Computed values

With PBEsol, we obtain for S at the Σ11 (113)[1-10] symmetric tilt grain boundary in fcc Ir (one solute atom per 0.86 nm²) (remark: the same calculation in r2SCAN missed its lab check) a segregation energy from a substitutional site in bulk Ir (negative if bound) (most stable site) of -0.88 eV.